First-principles data

Q: What does r2SCAN give for a (1-10)-oriented surface of Magnéli phase O15V8 (terminated by half a plane of O, with half a plane of V, 2 O, V, half a plane of O and O beneath)?
A: The γ_surf is 0.88 J m-2.

Task: estimate the r2SCAN+rVV10 result for a (101)-oriented surface of rubidium tetrathiomolybdate (Rb2MoS4) [#62] (terminated by 2 S, with Rb beneath).
Answer: occupied surface-state energy relative to the VBM 0.38 eV and mean in-plane tensile surface stress 0.1 N/m

Q: What does r2SCAN with HSE06 band edges give for interstitial C in 2H-SiC [P63mc]?
A: The charge-state transition level (+2/+1) referenced to the VBM is 0.85 eV, the charge-state transition level (+2/+1) under the CBM is 2.31 eV, the charge-state transition level (+1/0) referenced to the VBM is 1.48 eV, the charge-state transition level (+1/0) under the CBM is 1.68 eV, the charge-state transition level (0/−1) referenced to the VBM is 2.79 eV and the charge-state transition level (0/−1) under the CBM is 0.38 eV.

Task: estimate the r2SCAN result for a (101)-oriented surface of Fe2GaMn [#139] (terminated by half a plane of Mn, with Fe beneath).
Answer: average surface energy 1.98 J m-2 and isotropic part of the mean tensile surface stress 1.9 N/m

Task: estimate the HSE06 result for a (001)-oriented surface of La3NbO7 [#20] (O-terminated, with O and LaNb beneath, from the bulk band edges).
Answer: electron affinity χ 2.13 eV

Q: What does r2SCAN+rVV10 give for the (010) surface of Cs2ZnBr4 [Pnma] (ending in Br over Cs2ZnBr2, from the bulk band edges)?
A: The electron affinity χ is 2.31 eV.

Task: estimate the r2SCAN result for a (10-14)-oriented surface of B6C [#166] (B-terminated, with 2 B beneath).
Answer: work function φ 4.93 eV

Task: estimate the r2SCAN result for a neutral hafnium vacancy defect (VHf) in HfNiSi [#62] (Hf-rich).
Answer: formation enthalpy 4.20 eV

Task: estimate the r2SCAN result for a (100)-oriented surface of KZn(HPO4)(H2PO4)·H2O [#2] (H-terminated, with O (out of HO2), HO (out of HO2) and HO beneath).
Answer: occupied surface-state energy relative to the VBM 0.26 eV and mean in-plane tensile surface stress -0.2 N/m

Q: What does r2SCAN give for a (111)-oriented surface of AsCu3O4 [#215] (terminated by half a plane of O, with Cu3As beneath)?
A: The work function φ is 5.00 eV.

Q: What does r2SCAN give for barium tetraborate (BaB4O7) [#62]?
A: The V/N is 8.9 Å³/atom.

Q: What does r2SCAN+rVV10 give for a (011)-oriented surface of CsGdS4Si [#19] (terminated by half a plane of S, with half a plane of Gd, S, Si, half a plane of S and S beneath, from the bulk band edges)?
A: The electron affinity χ is 3.02 eV.

Task: estimate the r2SCAN+U result for a neutral iron vacancy defect (VFe) in orthorhombic yttrium orthoferrite (Fe-rich).
Answer: change in total magnetization 2 μ_B

Task: estimate the DD-RSH-CAM result for a lithium-on-mercury substitution (LiHg) in HgMg3O4 [#65] (remark: further charges may be stable).
Answer: charge-state transition level (0/−1) referenced to the VBM 0.98 eV and charge-state transition level (0/−1) under the CBM 2.33 eV

Q: What does r2SCAN with HSE06 band edges give for a silicon-on-gallium substitution (SiGa) in zinc gallate (ZnGa2O4) [#74] (site 4e at 0 0.25 0.63, in the growth that favours it most)?
A: The ΔEf(q = +1) with the Fermi energy at the VBM is -1.97 eV and the ΔEf(q = 0) with the Fermi energy at the VBM is 1.37 eV.

Q: What does r2SCAN+rVV10 with HSE06 band edges give for antisite indium on the antimony sublattice (InSb) in wurtzite indium antimonide [#186] (in the growth that favours it most)?
A: The ΔEf(q = 0) with the Fermi energy at the VBM is 1.47 eV, the ΔEf(q = -1) with the Fermi energy at the VBM is 1.56 eV and the ΔEf(q = -2) with the Fermi energy at the VBM is 1.91 eV.

Task: estimate the r2SCAN+rVV10 result for BaCuSiSr [#160].
Answer: V/N 33.3 Å³/atom

Q: What does r2SCAN+U give for a (10-11)-oriented surface of indium manganite (MnInO3) [#194] (terminated by half a plane of In, with 2 O beneath, from the bulk band edges)?
A: The electron affinity χ is 3.98 eV.

Task: estimate the r2SCAN with HSE06 band edges result for a cerium-on-lutetium substitution (CeLu) in lutetium molybdate (Lu2Mo3O12) [#60].
Answer: charge-state transition level (+1/0) referenced to the VBM 3.17 eV and charge-state transition level (+1/0) under the CBM 2.31 eV

Task: estimate the r2SCAN result for a (111)-oriented surface of D03 Fe3Ge (Ge-terminated, with Fe beneath).
Answer: work function φ 4.95 eV

Q: What does r2SCAN give for a (103)-oriented surface of niobium nitride (NbN) [#109] (Nb-terminated, with NbN beneath, from the bulk band edges)?
A: The E_vac − E_VBM is 4.46 eV.

Task: estimate the r2SCAN result for a (110)-oriented surface of BN4Zr5 [#87] (ZrN-terminated, with ZrN and ZrB beneath).
Answer: work function φ 2.25 eV

Q: What does r2SCAN give for Heusler Ni2MnSb [Fm-3m]?
A: The calculated band gap with SOC is 0.00 eV.

Q: What does HSE06 give for Hf migration by the vacancy mechanism in BAs [F-43m] (zinc-blende, on B's site, paired with a vacancy of B, charge -2) (remark: In r2SCAN the search met a form with two or more host atoms on other elements' sites, 1.5 eV under the path's top; In r2SCAN, at the lowest form, the triplet lies only +0.37 eV from the closed shell before it relaxes, and it has a path only in the smaller cell)?
A: The three-dimensional migration energy is 3.19 eV.

Task: estimate the r2SCAN+rVV10 with HSE06 band edges result for antisite thallium on the sulfur sublattice (TlS) in NdS2Tl [#166] (in the growth that favours it most).
Answer: ΔEf(q = -3) with the Fermi energy at the VBM 8.03 eV

Task: estimate the r2SCAN+U result for Ag2Mn3O12V3 [#15].
Answer: V–O nearest-neighbor distance 1.69 angstrom, Mn–O nearest-neighbor distance 1.99 angstrom and Ag–O nearest-neighbor distance 2.42 angstrom

Task: estimate the r2SCAN with HSE06 band edges result for a chlorine-on-oxygen substitution (ClO) in Ca2O3Zn [#36] (site 8b at 0.15 0.18 0.51) (remark: further charges may be stable).
Answer: number of unpaired electrons (q = +1) 0.00 and number of unpaired electrons (q = 0) 1

Q: What does r2SCAN+rVV10 give for a (100)-oriented surface of Ca2GaTe5Y [#36] (Ca2GaTe5Y-terminated, with Ca2GaTe5Y beneath)?
A: The calculated band gap at the surface is 0.76 eV.

Task: estimate the r2SCAN+rVV10 with HSE06 band edges result for a native selenium interstitial (Se_i) in CdI2-type tin diselenide (in the growth that favours it most).
Answer: E_form (EF at midgap) 1.06 eV

Task: estimate the r2SCAN result for a random solid solution of Zr3Si0.25As0.75 [#86].
Answer: V/N 20.7 Å³/atom

Task: estimate the r2SCAN result for a (100)-oriented surface of kröhnkite (Na2Cu(SO4)2·2H2O) (terminated by half a plane of CuO2, with H beneath).
Answer: calculated band gap at the surface 0.94 eV

Q: What does r2SCAN give for a small hole polaron in marcasite-type iron diphosphide [#58] (remark: no self-trapped carrier was found)?
A: The polaron binding energy is 0.00 eV.